DFT results

Compound & Symmetry & Case & Functional & Remark & Result \\
\hline
NbW2S3Te3 & Cm & +1.2% biaxial strain in the (100) plane & r²SCAN & - & electronic density of states near the Fermi level (within about 0.2 eV) 0.355 states/eV per atom \\
HfTiAu2 & C2/m, monoclinic & +3.6% uniaxial strain parallel to [100] & r²SCAN & - & electronic density of states near the Fermi level (within about 0.2 eV) 0.475 states/eV per atom; spin polarization P close to the Fermi level 18.93 %; maximum site-projected spin moment 1.238 μ_B; strain energy E_s 12.60 meV per atom; applied uniaxial stress (σ > 0 for tension) 6.226 GPa \\
Mn2Co4AlGe & P4/mmm, tetragonal & - & MVS & - & electronic density of states near the Fermi level (within about 0.2 eV) 0.670 states/eV per atom; spin polarization P close to the Fermi level -28.24 %; maximum site-projected spin moment 3.263 μ_B \\
NbRuFeIn & F-43m, cubic & biaxial ε_∥ = +1.5%, (001) plane & LDA & - & electronic density of states near the Fermi level (within about 0.2 eV) 0.294 states/eV per atom; average electron speed at the Fermi level 2.013 10⁵ m/s \\
CoNiP & P4/nmm, tetragonal & biaxial ε_∥ = -1.5%, (100) plane & WC & doubtful: the average over energy may be far from the value at the Fermi level itself, and can even change the other way & electronic density of states near the Fermi level (within about 0.2 eV) 0.220 states/eV per atom \\
Sc4NbP5 & Immm, orthorhombic & - & GGA-PBEsol & - & electronic density of states near the Fermi level (within about 0.2 eV) 0.270 states/eV per atom \\
Ba2InO4 & I4/mmm, tetragonal & - & SCAN+rVV10 & - & electronic density of states near the Fermi level (within about 0.2 eV) 0.971 states/eV per atom \\
Ga2B3As3Sb2 & Imm2, orthorhombic & at the lattice parameters of Al2B3As3Sb2 & r²SCAN & - & electronic density of states near the Fermi level (within about 0.2 eV) 0.043 states/eV per atom \\
BaLaTi2O6 & P4/mmm & at 15 GPa & GGA-PBEsol & - & electronic density of states near the Fermi level (within about 0.2 eV) 0.236 states/eV per atom \\
Co5AlCu & I4mm & +1.6% biaxial strain in the (001) plane & EV93 & - & electronic density of states near the Fermi level (within about 0.2 eV) 1.006 states/eV per atom; spin polarization P close to the Fermi level -67.46 %; maximum site-projected spin moment 1.783 μ_B \\
Pt8Sn & I4/mmm, tetragonal & +1.6% biaxial strain parallel to (110), zero out-of-plane strain & r²SCAN & - & electronic density of states near the Fermi level (within about 0.2 eV) 1.014 states/eV per atom; mean biaxial stress (tension positive) 7.617 GPa \\
CaRu2S5O & Cm, monoclinic & - & r²SCAN & - & electronic density of states near the Fermi level (within about 0.2 eV) 0.380 states/eV per atom \\
ZrAgGa & P63/mmc & - & HSE & - & electronic density of states near the Fermi level (within about 0.2 eV) 0.644 states/eV per atom; modulus of rigidity (Hill average) 51.77 GPa; Hill-averaged Young's modulus 134.8 GPa; C11 213.0 GPa; C12 70.36 GPa; C13 90.17 GPa \\
Pd3Al & I4/mmm & - & r2SCAN-L & - & electronic density of states near the Fermi level (within about 0.2 eV) 0.440 states/eV per atom; average electron speed at the Fermi level 5.692 10⁵ m/s \\
V3Co & Pm-3n & +1% biaxial strain in the (110) plane & GGA-PBEsol & - & electronic density of states near the Fermi level (within about 0.2 eV) 0.784 states/eV per atom; strain energy E_s 3.049 meV per atom; mean biaxial stress (tension positive) 3.951 GPa \\
PdB2SiO6 & R-3, rhombohedral & - & GGA-PBEsol & - & electronic density of states near the Fermi level (within about 0.2 eV) 0.969 states/eV per atom \\
TaCo3 & I4/mmm & - & GGA-PBEsol & - & electronic density of states near the Fermi level (within about 0.2 eV) 1.232 states/eV per atom; modulus of rigidity (Hill average) 136.9 GPa; Hill-averaged Young's modulus 351.5 GPa; C11 394.4 GPa; C12 212.3 GPa; C13 206.6 GPa \\
Sc3CoPt2 & P4/mmm, tetragonal & external pressure of 8 GPa & LDA & - & electronic density of states near the Fermi level (within about 0.2 eV) 0.647 states/eV per atom \\
LiNi5 & R32, rhombohedral & - & LDA & - & electronic density of states near the Fermi level (within about 0.2 eV) 1.600 states/eV per atom; spin polarization P close to the Fermi level -75.04 %; maximum site-projected spin moment 0.617 μ_B \\
Ca3MgO & Pm-3m, cubic & - & OFR2 & - & electronic density of states near the Fermi level (within about 0.2 eV) 0.531 states/eV per atom \\
Cu2SnSb & P-6m2 & - & HSE & - & electronic density of states near the Fermi level (within about 0.2 eV) 0.304 states/eV per atom \\
Sr2ZrPt3Sb4 & P-4m2, tetragonal & +2.4% biaxial strain parallel to (001), zero out-of-plane strain & HSE12s+SOC & - & electronic density of states near the Fermi level (within about 0.2 eV) 0.347 states/eV per atom \\
Fe2InO & I4_1/amd, tetragonal & - & BEEF-vdW & not the ground state & electronic density of states near the Fermi level (within about 0.2 eV) 0.849 states/eV per atom; maximum site-projected spin moment 2.504 μ_B \\
TiMoReSe6 & Cm, monoclinic & biaxial ε_∥ = -2.4%, (010) plane & r2SCAN+rVV10 & - & electronic density of states near the Fermi level (within about 0.2 eV) 0.222 states/eV per atom; strain energy E_s 9.247 meV per atom; mean biaxial stress (tension positive) -2.946 GPa \\